DFT results

* TiIrO4 in Cmmm: CHGNet 0.3.0 (machine-learned potential) volume 11.0 Å^3/atom